Calculated properties

According to PBE+D3(BJ), Mo2 Re1 S8 Zr1 (space group No. 156) (remark: doubtful) has an electronic density of states near the Fermi level (within about 0.4 eV) of 0.289 states/eV per atom.